[hybrid DFT (HSE06)] Hf5Te4 [I4/m], silver-for-hafnium substitution (Ag(Hf)) (13-fold site), 1 of 15 replaced: average DOS within approximately ±0.4 eV of the Fermi level = 0.478 states/eV per atom
[DFT (PBEsol)] Pb2Ag5O6 [P-31m], arsenic-for-lead substitution (As(Pb)), As doping level: 16.7%: average DOS within approximately ±0.4 eV of the Fermi level = 0.140 states/eV per atom
[HSE12s] W3Ta3C2N4 [P3m1]: average DOS within approximately ±0.4 eV of the Fermi level = 0.136 states/eV per atom
[vdW-DF-C09] GaAuZr4 [P4/mcc], neutral gold-on-zirconium antisite (Au(Zr)), 24-atom host supercell: average DOS within approximately ±0.4 eV of the Fermi level = 1.069 states/eV per atom
[DFT (r2SCAN)] bcc Fe [Im-3m], substitutional lithium (Li(Fe)), 1 of 32 replaced: average DOS within approximately ±0.4 eV of the Fermi level = 0.753 states/eV per atom, spin polarization ratio near the Fermi energy = -63.37 %, net spin magnetisation per cell = 82.01 μB, highest spin moment of any atom = 2.859 μB
[DFT (r2SCAN)] SrYIr4 [F-43m], Zr substituting for Y, 1 in 4: average DOS within approximately ±0.4 eV of the Fermi level = 0.700 states/eV per atom
[BLYP] CoMgK2H6 [P-3], neutral potassium monovacancy (V(K)), 30-atom host supercell: average DOS within approximately ±0.4 eV of the Fermi level = 0.238 states/eV per atom
[DFT (r2SCAN)] Al7Ag5Y [C2]: average DOS within approximately ±0.4 eV of the Fermi level = 0.240 states/eV per atom
[DFT (PBEsol)] PdIrGe [P4/nmm], ruthenium-for-iridium substitution (Ru(Ir)), 1 of 8 replaced: average DOS within approximately ±0.4 eV of the Fermi level = 0.720 states/eV per atom
[hybrid DFT (HSE06)] Al3ZnEu [F222]: average DOS within approximately ±0.4 eV of the Fermi level = 0.219 states/eV per atom, spin polarization ratio near the Fermi energy = 3.76 %, highest spin moment of any atom = 6.978 μB
[r²SCAN+SOC] Ra2ScWO6 [Fm-3m], neutral W-on-Sc antisite, 40-atom cell: average DOS within approximately ±0.4 eV of the Fermi level = 0.278 states/eV per atom
[BEEF-vdW] V2W3C2N3 [P3m1]: average DOS within approximately ±0.4 eV of the Fermi level = 0.264 states/eV per atom
[DFT (PBEsol)] Zn3NiZr [P-1]: average DOS within approximately ±0.4 eV of the Fermi level = 0.548 states/eV per atom
[hybrid DFT (HSE06)] SnTi4SiN2 [P-6m2], neutral silicon-on-tin antisite (Si(Sn)), 32-atom host supercell: average DOS within approximately ±0.4 eV of the Fermi level = 0.434 states/eV per atom
[DFT (r2SCAN)] Sc4AuSe3 [P2/c]: average DOS within approximately ±0.4 eV of the Fermi level = 0.527 states/eV per atom
[DFT (PBEsol)] Ti2Al [I4/mmm], neutral H interstitial, 27-atom cell: average DOS within approximately ±0.4 eV of the Fermi level = 0.890 states/eV per atom
[MGGAC] Al3Fe2Ru [P4/mmm]: average DOS within approximately ±0.4 eV of the Fermi level = 0.550 states/eV per atom, spin polarization ratio near the Fermi energy = -50.33 %, highest spin moment of any atom = 2.293 μB
[DFT (PBEsol)] Ga2Ru2YC [P4/mmm], silver-for-ruthenium substitution (Ag(Ru)), 1 of 8 replaced: average DOS within approximately ±0.4 eV of the Fermi level = 0.472 states/eV per atom
[DFT (r2SCAN)] SnMoS2Se2 [P1]: average DOS within approximately ±0.4 eV of the Fermi level = 0.342 states/eV per atom
[hybrid DFT (HSE06)] AuZr4As [P4/mcc]: average DOS within approximately ±0.4 eV of the Fermi level = 0.607 states/eV per atom
[DFT (r2SCAN)] Cr5P4 [I4/m]: average DOS within approximately ±0.4 eV of the Fermi level = 0.534 states/eV per atom
[hybrid DFT (HSE06)] Ca2Rh3Ni [R-3m]: average DOS within approximately ±0.4 eV of the Fermi level = 0.545 states/eV per atom
[DFT (r2SCAN)] W2NbTaSe8 [P3m1], neutral selenium monovacancy (V(Se)) (site 1 of 8), 36-atom host supercell: average DOS within approximately ±0.4 eV of the Fermi level = 0.291 states/eV per atom
[AM05] CsCl-type CoSi [Pm-3m], tungsten-for-cobalt substitution (W(Co)), 1 of 16 replaced: average DOS within approximately ±0.4 eV of the Fermi level = 0.685 states/eV per atom, spin polarization ratio near the Fermi energy = -18.61 %, net spin magnetisation per cell = 5.645 μB, highest spin moment of any atom = 0.768 μB